matlockite-type PbBrF | r2SCAN, of the electrons alone, at long wavelengths | optical anisotropy Δn 0.219 | n 2.192
Sc3Mg7N2 [P-3m1] | phonons alone in r2SCAN, at 300 K | electron λ_mfp (300 K, r2SCAN) 11.6 nm